Simulation summary

Ti at the bcc W Σ5 (210)[001] symmetric tilt GB, solute at the most compressed W site of the GB, 1 atom per 0.90 nm²
functional: r2SCAN meta-GGA
remark: this method missed its lab check
ΔE_seg (bulk W substitutional reference, negative = exothermic segregation): 0.22 eV